First-principles data

sodium erbium fluoride in #143 by r2SCAN → rigidity modulus 49 GPa, Young's modulus (Y) 125 GPa
Sn2SbTe2 in R3m by r2SCAN+rVV10 → formation energy -0.21 eV atom⁻¹
MgIrO₃ in #148 by r2SCAN → volume 10.6 Å3/atom
K₃CuMg₂Si₂O₈ in #29 by r2SCAN+rVV10 → rigidity modulus 29 GPa, Young's modulus (Y) 76 GPa
Zr₂B₂N in #166 by PBEsol → D_calc 6.71 g cm⁻³, ΔE vs. competing phases 51 meV/atom, electronic density of states at the Fermi level N(EF) 0.24 per eV per atom
BaIr2O6 in P-31m by HSE06 → maximum phonon frequency ω_max at Γ (HSE06, no NAC) 697 cm⁻¹
Li₇I₈ in #5 by r2SCAN+D4 → D_calc 3.53 g cm⁻³, ΔE vs. competing phases 8 meV/atom
La₄Al₃I₆ in #162, wavelength: 555, thickness: 200 by r2SCAN → plasma energy (minimum over polarisation directions) 0.02 eV, plasma frequency anisotropy ωp,mid/ωp,max along the principal axes 1, reflectance at 555 nm 20 %, −Re(ε)/Im(ε) at a wavelength of 555 nm 0.00, CIE 1976 lightness (L*) 53, a* 9
CdSi7P2 in I-4m2, (001) surface by r2SCAN → surface energy per unit area 0.82 J/m^2
ScMg₃B₈ in #191 by r2SCAN → r2SCAN plasma frequency 4.52 eV, ρ(300 K) for 8 nm × 8 nm wire from r2SCAN 26.7 μΩ·cm, ρph(77 K) from Ziman's formula with r2SCAN 0.20 μΩ·cm, Drude momentum relaxation time at T = 300 K calculated with r²SCAN 25.8 fs, relative temperature coefficient of the electron-phonon resistivity, d(ln ρ)/dT, at 300 K 0.629 % per K, maximum-to-minimum directional resistivity ratio from the r²SCAN functional 1.36
Zr₆TiN₆H₂ in #166 by r2SCAN → electron–phonon coupling constant times mean square phonon energy in r2SCAN 662 meV², ω_log (r2SCAN) 31.7 meV
HfTaN2 in P63/mmc by r2SCAN → formation energy -1.49 eV atom⁻¹
Na₆CaBi₂Mg₂HgO₁₂ in #3 by r2SCAN → rigidity modulus 51.4 GPa, Young's modulus (Y) 129 GPa
V7SbO20 in P1 by derived from perturbation theory for the dielectric response (r2SCAN) → highest principal index of refraction 2.56, maximum principal value of the vanadium Born effective charge tensor 11.25 e
NaAlSn₅ in #1 by r2SCAN+rVV10 → D_calc 4.84 g cm⁻³, ΔE vs. competing phases 18 meV/atom, E_coh 3.24 eV atom⁻¹
CuBe₂BS₄ in #82 by HSEsol → calculated minimum direct band gap 2.95 eV, D_calc 3.27 g cm⁻³, ΔE vs. competing phases 40 meV/atom